Simulation summary

r²SCAN + T-matrix and Boltzmann transport run on β-Ga2O3, Bi_{Ga}, octahedral Ga site, neutral, averaged over directions (remark: this method missed its lab check) finished: n_defect for a 10% reduction in κ_L at 300 K = 1.2e+19 per cm³, n_defect for a 50% reduction in κ_L at 300 K = 2.4e+20 per cm³
DFT-HSE06 run on missing O atom with H added, near the boundary of amorphous Al2O3 on amorphous SiO2, 2.6 Å into the amorphous Al2O3 from interface 1 (remark: one site in one model; includes a wider rearrangement of the stack; a lower structure may be missing; the passivant doesn't stay bonded at the defect; its depth differs with its charge; not checked against measurements) finished: energy to release H to an interstitial site 2.1 Å into amorphous Al2O3, Fermi level at the VBM of amorphous Al2O3 = 0.21 eV, E_b(H) referenced to H interstitial 2.1 Å inside a-Al2O3, bound > 0, E_F = midgap of a-Al2O3 = 0.21 eV
ωB97M-V/C-PCM//B3LYP-D4 run on aqueous MoO2(OH)-OMoO2OH + F⁻ reaction (Mo–O cleavage, MoO3 cluster model), no further explicit waters, etchant at 1 mol/L, a path on which the metal first binds the new group (remark: this method missed its lab check; the vibrations don't confirm a saddle; the metal has fewer neighbors than in many solids, so may react far more easily than its film; the metal may hold too few waters; with so few waters the barrier may be far off; ωB97M-V's barriers on metals are below measured ones; forms with a further bridge, which can be much lower, were left out) finished: free energy of activation ΔG_act (25 °C, max. rise from reactants or any prior minimum) = 24.1 kJ mol⁻¹, common logarithm of the transition-state theory (TST) rate per bond per second in 1 molar etchant at 25 °C = 8.6
rev-vdW-DF2//r²SCAN+rVV10 run on a-SiO2 with a free-OH surface coverage of 1.4 groups/nm², etch step (*O)3SiF + HF(g) + H2O(g) → (*O)2SiF2 + *OH + H2O(g) (HF breaking the Si-O back bond, with H2O as the proton's relay), at the Si that starts bonded to F at 1.58, O at 1.63, O at 1.63 and O at 1.65 Å, whose 1.65 Å bond breaks, 1.45 nm² cell (remark: not checked against measurements; one patch of a glass that a learned potential made; one site of one small amorphous model; other bonds change too; the surface is metastable, as it has a lower form) finished: energy of reaction for infinitely separated reactants and products = -1.79 eV, ΔE_rxn from isolated reactants to adsorbed products (before desorption) = -2.26 eV, desorption energy of the gas-phase product = 0.48 eV
RPBE//r²SCAN+rVV10 run on Ge(110) covered by 1 ML H (one per top Ge atom), etch step Br2(g) → Br (held as an anion, near the surface but with no covalent bond to it) + Br (on the site's own Ge and its neighbour Ge), with the surface's Ge-Ge parted (the first reaction of Br2 near the Ge-Ge back bond of (*Ge)(*GeH)2GeBr), 1.36 nm² cell (remark: r2SCAN+rVV10 missed its lab check on barriers; a lower path may exist; another bond may react more easily) finished: activation barrier relative to the adsorbed state = 0.95 eV, transition-state energy relative to the separated reactants = 0.92 eV, reverse reaction barrier = -0.11 eV, overall activation energy, taken as the largest climb from any state to a later one = 1.06 eV
LC-ωPBE-D3(BJ)/SMD//B3LYP-D4 run on the aqueous cleavage of the Si-O bond of Si(OH)3-OH by water (helped by acetic acid), 3 further explicit waters, etchant at 1 mol/L, associative path (remark: this method missed its lab check; the change with temperature is unreliable) finished: common logarithm of the transition-state theory (TST) rate per bond per second in 1 molar etchant at 80 °C = 1.4
r²SCAN on HSE06 geometries run on w-AlN, Cr_{Al}, charge +2, spin 1/2, about Cs symmetry, nucleus: Al with 4 N at 1.87 to 1.98 Å, 3.12 Å from the atom with the most spin finished: ²⁷Al C_Q = 8.89 MHz, atomic spin population (Voronoi partitioning) = 0.001 electrons
optB88-vdW//rev-vdW-DF2 run on cyclo[CH(SiI3)CHCHCHCH]* → cyclo[CH(SiI2)CHCHCHCH]* + I* on the Mo/Si-terminated tetragonal MoSi2(110) surface (remark: the same calculation in rev-vdW-DF2 missed its lab check; an earlier saddle may be higher) finished: energy barrier for the surface reaction from the adsorbed initial state = 0.27 eV, transition-state energy relative to the gas-phase reactant = -2.76 eV
r²SCAN+rVV10//rev-vdW-DF2 run on reaction Hf(cyclo[CCHCHCHCH])CpCl* → HfCpCl* + cyclo[CCHCHCHCH]* on Hf/N-terminated HfN(100) (remark: this method puts whole depositions too far uphill) finished: reaction energy E_rxn, non-interacting separate adsorbates = 0.67 eV
DFT-HSE06 run on single-atom Ni adsorbate on free-standing monolayer 2H-WS2 at −2% biaxial strain finished: stable charge state at midgap Fermi level = 0.00 e, most positive thermodynamically stable charge = 1 e, lowest stable charge state = 0.00 e
r²SCAN+rVV10//rev-vdW-DF2 run on SiH2I2* → SiHI2* + H* step on Si-terminated NbSi2(10-12) at a CH3 precoverage of 7.8 nm⁻², 1.53 nm² cell (remark: the same calculation in rev-vdW-DF2 missed its lab check on clean surfaces' barriers; the surface itself rearranges; the layer rearranges into a higher form than its reference, and a lower one may exist; may include a further rebuilding of the surface; any barrier to entering the layer is left out) finished: transition-state energy relative to the gas-phase reactant = 0.81 eV
r²SCAN+rVV10 run on non-crystalline Zr2Al2O7, one Ne atom, at one cell's lowest site, centred 2.04 Å from the nearest atom of the undisturbed glass, closest contact Ne to O 2.46 Å, at rest (remark: a learned potential made the glass; bonds of the glass change) finished: rigid-host harmonic ω_max of the guest = 270 cm^-1, 2nd highest harmonic frequency of the guest (host atoms fixed) = 190 cm^-1, 3rd highest harmonic frequency of the guest (host atoms fixed) = 150 cm^-1
r²SCAN+rVV10 run on Hf single atom + V_S(top) + V_S(bottom), nearest pair, in free-standing 1T-TiS2 monolayer (remark: not checked against measurements; the empty opening is metastable; at its deepest site the atom has taken the place of one Ti, which it pushed off; a lower state that displaces an atom of the sheet isn't counted) finished: E_b for penetration through the sheet, from the most stable site = 1.45 eV
DFT-HSE06 run on cubic Y2O3 (space group Ia-3), N on O's site next to Si on Y's site, charge -1, spin 1/2, on the Y site with 6 O at a mean 2.28 Å, about C1 symmetry, nucleus: Y with 6 O at 2.19 to 2.62 Å, with the most spin (remark: hardly checked against measurements for such a metal; this charge is never the stable one; the orbital term is left out, and may be large; the isotropic part lacks core polarization) finished: ⁸⁹Y HFC principal value (smallest in magnitude) = -73.0 MHz, intermediate-magnitude principal value of the ⁸⁹Y hyperfine tensor = -74.2 MHz, largest-magnitude principal component of A(⁸⁹Y) = -86.4 MHz
PBEsol on HSE06 geometries run on α-Al2O3 (space group R-3c), F_{O}-Zr_{Al} pair, charge -1, spin 1/2, about C1 symmetry, nucleus: Al with 5 O at 1.89 to 2.05 Å, 3.06 Å from the atom with the most spin finished: ²⁷Al C_Q = -9.02 MHz, atomic spin population (Voronoi partitioning) = 0.022 electrons
rev-vdW-DF2 run on reaction CH3OH* → CH3* + OH* on Mo(110) precovered with 1.1 PhMe per nm², 1.75 nm² cell (remark: this method missed its lab check on clean surfaces' barriers; the clean surface's cell may differ in width) finished: change in transition-state energy from the clean surface, with both energies relative to the gas = 0.00 eV
DFT-HSE06 run on MgO (space group Fm-3m), Mn on Mg's site, charge +2, spin 3/2, about Oh symmetry, nucleus: Mg with 6 O at 2.06 to 2.13 Å, 3.0 Å from the atom with the most spin, mean of 12 alike (remark: the isotropic part lacks core polarization) finished: ²⁵Mg A-tensor eigenvalue closest to zero = -0.33 MHz, intermediate-magnitude principal value of the ²⁵Mg hyperfine tensor = -0.34 MHz, ²⁵Mg principal hyperfine coupling constant of largest magnitude = -0.94 MHz
DD-r²SCAN run on zinc-blende Si0.5Ge0.5 (space group F-43m), P_{Ge}-V_{Ge} pair, an ordered alloy, net spin 1 μB at charge 0 and 0 μB at charge -1 (remark: the same atoms are lower as another defect; it has rearranged away from the named sites) finished: offset ΔQ of the potential energy curve minima for charge states 0 and -1 = 6.46 amu^½ Å, largest atom displacement on changing charge state, 0/-1 = 0.66 angstrom
ωB97M-V/SMD//B3LYP-D4 run on Ge–Ge bond oxidation in GeH2(GeH3)-GeH3 (a germanium cluster model) by H2O2 in aqueous solution, 4 further explicit waters, etchant at 1 mol/L, one-step oxidation (remark: this method missed its lab check; ωB97M-V's barriers for Ge and SiGe are far above those from measured etch rates) finished: free energy of activation ΔG_act (25 °C, max. rise from reactants or any prior minimum) = 166.3 kJ mol⁻¹, common logarithm of the transition-state theory (TST) rate per bond per second in 1 molar etchant at 25 °C = -16.3, log10 k_Eyring (second order, per bond, k in L mol⁻¹ s⁻¹, dilute limit, 25 °C) = -16.3
PBEsol on HSE06 geometries run on β-Si3N4 (space group P63/m), Hf on Si's site next to O on N's site, charge 0, spin 1/2, on the N site with 3 Si at a mean 1.73 Å, about Cs symmetry (remark: this charge is never the stable one) finished: net spin magnetization summed over all Hf sites = 0.41 electrons, net spin magnetization summed over all N sites = 0.28 electrons, net spin magnetization summed over all O sites = 0.03 electrons, net spin magnetization summed over all Si sites = 0.28 electrons
DFT-PBEsol run on CaTiO3 (perovskite, 8 f.u. cell, 1 La in place of Ca, 1 Al in place of Ti), one quasi-random cell, stress-free, space group P1, pseudocubic axes a ≤ b ≤ c (remark: not checked against measurements; the perovskite cell's tilts and polarity may come from its cation order) finished: average bond angle at anions shared by neighboring octahedra = 155.6 deg, largest deviation of α, β or γ from 90° = 0.7 deg
DFT-r2SCAN run on a-Ga-Zn-O (cation ratio Ga:Zn = 1:5), O atom (bonded to 4 Zn; 2.93 Å from the defect) at an O vacancy with one H 2.8 Å away (charge -1; as H on metal; the missing O was bonded to 1 Ga and 2 Zn; the metals nearest to the vacant site are Zn at 1.5 Å, Ga at 1.6 Å, Zn at 1.9 Å, Zn at 3.2 Å and Zn at 3.5 Å) (remark: not checked against measurements; a learned potential made the glass; metals trap two of the electrons, and in HSE06 such forms are almost never as stable as charge +1; without the cell's charged background, about 0.2 eV higher per unit of positive charge; with the core hole its sign may differ) finished: initial-state ΔBE(O 1s) vs. the O mean in the defect-free film = -0.04 eV, initial-state O 1s core-level binding energy shift relative to the same atom in the defect-free structure = -0.43 eV
rev-vdW-DF2 run on the reaction Ru(cymene)(chd)* → Ru(cyclo[C(CH(CH3)2)CHCHC(CH2)CHCH])(chd)* + H* on Ru(0001) precovered with 5.0 O per nm², 1.59 nm² cell, chd: 1,3-cyclohexadiene, cymene: p-cymene (remark: this method missed its lab check on clean surfaces' barriers) finished: energy barrier for the surface reaction from the adsorbed initial state = 0.35 eV, change in transition-state energy from the clean surface, with both energies relative to the gas = 0.35 eV
ωB97X-D3(BJ) run on the gas-phase ligand exchange Zr(N(CH3)2)4 + Zn(C2H5)2 → Zr(N(CH3)2)3(C2H5) + Zn(N(CH3)2)(C2H5) finished: Zr-C distance (new bond, first product) = 2.26 angstrom, MBO of the newly formed Zr–C bond in product 1 = 0.97, net atomic charge of Zr in the first product by Hirshfeld partitioning = 0.64 e, new Zn–N bond length in the second product = 1.82 angstrom, BO_Mayer(Zn–N) of the new bond in product 2 = 0.98, Hirshfeld partial charge q(Zn) in the second product = 0.50 e